Calculated properties

compound & symmetry & theory & DOS within ~0.4 eV of E$_F$ [states/eV per atom] \\
\hline
Ti6N2O & P-31m & LDA & 0.763 \\